formula & symmetry & system & theory & remark & result \\
\hline
hexagonal Ru & P6$_3$/mmc & brittle cleavage on a (0001) plane containing an interstitial hydrogen layer, 15.79 H atoms/nm² (1 per primitive in-plane cell), charge-neutral supercell, cleaved between atomic layers 2.13 Å apart & PBEsol on rescaled r²SCAN geometries & - & segregation energy per H atom from the bulk to the relaxed fracture surface (negative for an embrittler) -0.84 eV; relative change in relaxed work of separation with respect to the pure crystal -35.8 % \\
low-density a-InGaZnO$_4$ (ρ = 4.75 g/cm³) & - & O atom (bonded to 1 In, 1 Ga and 1 Zn; 3.37 Å from the defect) at an O vacancy holding one H (charge +1; as H on metal; the missing O was bonded to 3 In; nearest metals In at 2.2 Å, In at 2.2 Å, In at 3.0 Å, Zn at 3.2 Å and In at 3.7 Å) & LAK on r²SCAN geometries & such values missed their lab check; a learned potential made the glass & ¹⁷O quadrupole coupling C_Q (eQV_zz/h) 5.46 MHz \\
pristine α-Al$_2$O$_3$(0001) & - & ordered monolayer of the sulfonic acid C12H26O3S (R-SO3H → RSO3* + H*, R = dodecyl, H* on a surface anion), molecules packed at 2.56 per nm², 1 to a cell & optB88-vdW on rev-vdW-DF2 geometries & this kind of calculation missed its lab check; such changes were mostly too negative & work function shift ΔΦ on coating (vacuum-level step, excluding band bending) -0.28 eV \\
gaseous Rh(CH3C(O)CHC(CH2)O)(acac)2 & - & acac: acetylacetonate & ωB97M-V//ωB97X-D3(BJ) & - & lowest-energy spin multiplicity 2 \\
the (10-12) twin boundary in WC-type TaN & - & - & r²SCAN & not checked against measurements & work of separation, W$_{sep}$ 5.27 J m-2 \\
amorphous In-Ga-O with In:Ga = 1:5 & - & Ga atom (bonded to 4 O at 1.83 to 1.89 Å) (the 2nd highest in coupling of 3 such), melt-quench model no. 1, without defects & HSE06 on r²SCAN geometries & such values missed their lab check; a learned potential made the glass & ⁷¹Ga quadrupolar coupling constant C_Q 9.3 MHz \\
gas-phase electron-impact dissociative ionization e + CHF$_2$OCH$_3$ → CHF$_2$OCH$_2$⁺ + H + 2e & - & parent molecule: difluoromethyl methyl ether & B2GP-PLYP-D3(BJ)//ωB97X-D3(BJ) & this method's mean absolute error is over its lab check's limit & 0 K thermochemical threshold energy 11.90 eV \\
SiH$_2$OH* → SiH$_2$* + OH* step on ruthenium/silicon-terminated CsCl-type RuSi(110) & - & - & r²SCAN+rVV10//rev-vdW-DF2 & not checked against measurements & reaction energy with each species adsorbed separately 1.09 eV \\
Si(100)-2×1:H, with a single H on every dimer atom & - & reaction Hf(MeCp)2Me2 → Hf(MeCp)2Me* + Me* (opening one of the surface's Si-Si bonds; Hf(MeCp)2Me2 = dimethylbis(methylcyclopentadienyl)hafnium), in-plane cell area 1.18 nm², pressure of the gas 10 Pa & transition-state theory on HSE06-D3(BJ)//r²SCAN+rVV10 & r2SCAN+rVV10 missed its lab check on sticking probabilities; a lower path may exist; a structure isn't fully relaxed; crowded by its periodic images; with estimated vibrations & log10 k$_{fwd}$ (k$_{fwd}$ in s⁻¹, adsorbed reactant) at 250 °C -5.7 \\
first saddle point along the reaction coordinate for Si–Ge cleavage by HF$_2$⁻ in water (SiGe modeled as a Si(SiH$_3$)$_2$(OH)-GeH$_3$ cluster) & - & 3 further explicit waters, etchant at 1 mol/L, associative path; at this point: Si-F forms and 2 H transfers & B3LYP-D4/C-PCM & - & length of the Si–Ge bond to the leaving group 2.454 Å; magnitude of the imaginary wavenumber 103 cm^-1; forming Si–F bond distance 2.118 Å; forming bond–leaving group bond angle 179 ° \\
neutral H atom interacting with a neutral C atom in vacuum & - & lowest electronic state found, classical scattering, repulsive part of the potential, vs. center-of-mass energy & scalar-relativistic PBE0 & not checked against measurements & σ$_m$ at 100 eV 0.374 Å²; σ$_m$ at 300 eV 0.128 Å²; σ$_m$ at 1000 eV 0.0279 Å² \\
gas-phase dissociative ionization e⁻ + c-C3F6O → C3F5O⁺ (SMILES FC(F)(F)[C]1OC1(F)F) (rearranged) + F + 2 e⁻ & - & parent molecule: hexafluoropropylene oxide & PBE0-D3(BJ)//ωB97X-D3(BJ) & - & 0 K thermochemical threshold energy 13.48 eV \\